First-principles data

1. RhPt2Pd8 [C2/m], (001) surface, 11.8 Å film: BEEF-vdW electronic DOS in a window of about ±0.2 eV centered on the Fermi energy 2.054 states/eV per atom
2. (10-10) MnGe surface [No. 191], 7.2 Å film: HSE06 hybrid DFT electronic DOS in a window of about ±0.2 eV centered on the Fermi energy 0.439 states/eV per atom, degree of spin polarisation around E_F -7.36 %, maximum site-projected spin moment 3.608 Bohr magnetons
3. Al2Ga3N2As3 [No. 160]: DFT-LDA electronic DOS in a window of about ±0.2 eV centered on the Fermi energy 0.086 states/eV per atom
4. (100) Co2Y2Mg3 surface [No. 65], 3.7 Å film: BLYP+SOC electronic DOS in a window of about ±0.2 eV centered on the Fermi energy 0.982 states/eV per atom, maximum site-projected spin moment 1.007 Bohr magnetons, maximum absolute site-resolved orbital moment m_orb 0.052 Bohr magnetons